compound & space group & case & method & remark & result \\
\hline
ordered KTa$_{0.5}$Nb$_{0.5}$O$_3$ & P4/mmm & +1% isotropic strain within the (110) plane & PBEsol & - & theoretical lowest direct bandgap 1.905 eV \\
O6 Ru1 Sn1 Sr2 & P4/mmm & - & SCAN & not the ground state; doubtful: a missing or small moment may come from starting with too little spin, or none & electronic DOS in a window of about ±0.2 eV centered on the Fermi energy 0.463 states/eV per atom; highest spin moment of any atom 0.000 μ_B \\
SrRuSe3 & Imma & - & r²SCAN & - & electronic DOS in a window of about ±0.2 eV centered on the Fermi energy 0.793 states/eV per atom \\
Cd1 Mg2 O3 & C2/m & -1.5% isotropic strain within the (100) plane & PET-OMAD-S (machine-learned potential) & - & cell volume per atom 10.5 Å3/atom \\